Computed values

An atomically thin sheet of Ga2SeS in R3m, No. 160 (2 monolayers) was studied in DFT (LDA), where its cleavage energy equals 0.16 J/m².